Computed values

[SevenNet-l3i5 (machine-learned potential)] CaZn3RuO6 (No. 167) (remark: doubtful: the cell and its end members may not have kept one structure): energy of mixing from Ca4RuO6 and Zn4RuO6 in the R-3c structure = 78.97 meV/atom